{"formula": "amorphous InGaZnO4", "case": "Ga atom (neighbours O at 1.79, 1.83 and 1.88 Å; nearest metal Zn at 2.91 Å; 1.81 Å from the defect) at an O vacancy (charge +1; the missing O was bonded to 1 In, 1 Ga and 1 Zn; nearest metals Ga at 1.8 Å, In at 2.1 Å, Zn at 2.7 Å, Zn at 3.0 Å and Ga at 3.4 Å)", "xc": "LAK on r2SCAN geometries", "remark": "a learned potential made the glass; this form is never the stable one in HSE06", "s-like net spin within the atom's PAW radius [electrons]": 0.041, "p-projected spin density integrated over the atomic PAW sphere [electrons]": 0.057, "d-projected spin population within the atomic PAW sphere [electrons]": 0.015}
{"formula": "hexagonal germanium dioxide", "case": "oxygen divacancy (V_O–V_O), charge -1, spin 1/2, about C2 symmetry, nucleus: O with 2 Ge at 1.72 to 1.81 Å, 4.15 Å from the atom with the most spin, mean of 2 alike", "xc": "r2SCAN on HSE06 geometries", "C_Q(¹⁷O) [MHz]": -6.77, "net unpaired spin inside the atomic Voronoi polyhedron [electrons]": 0.052}
{"formula": "clean tungsten (110) surface", "case": "reaction [C5H13O2Si]* + Hf(OtBu)4 → OtBu* + [C5H13O2Si]Hf(OtBu)3* (Hf(OtBu)4 = tetrakis(tert-butoxo)hafnium) at a full inhibitor layer of trimethoxy(propyl)silane (bound by Si(nPr)(OMe)3 → SiC5H13O2* + CH2O* + ½ H2; 2.0 per nm²), surface cell area 1.48 nm², p = 10 Pa", "xc": "transition-state theory on optB88-vdW//r2SCAN+rVV10", "remark": "not checked against measurements; from a constrained structure, not a true saddle; the final products' energy is unknown; with estimated vibrations", "log10(net TOF / s⁻¹) at 150 °C, without competing reactions": -51.8, "log10(net TOF / s⁻¹) at 250 °C, without competing reactions": -43.3, "log10(net TOF / s⁻¹) at 350 °C, without competing reactions": -37.5}
{"formula": "a-GaZnO (Ga:Zn = 1:5)", "case": "O atom (bonded to 1 Ga and 2 Zn; 3.74 Å from the defect) at an O vacancy holding one H (charge +1; as H on metal; the missing O was bonded to 1 Ga and 3 Zn; nearest metals Zn at 1.5 Å, Zn at 2.1 Å, Zn at 2.1 Å, Ga at 2.4 Å and Zn at 3.4 Å)", "xc": "r2SCAN meta-GGA", "remark": "such values missed their lab check; a learned potential made the glass", "NQCC C_Q for ¹⁷O [MHz]": 5.30, "η (EFG)": 0.81}